Calculated properties

We ran r2SCAN+rVV10 on Au_i in gallium antimonide-I (remark: this charge state isn't settled) and found that its net atomic charge of Au from Bader analysis, defect charge state -1 is -0.76 e.